DFT results

[r²SCAN] Au3GaSb (P2_1/m): ρλ along the worst axis = 35.9 ×10⁻¹⁶ Ω m²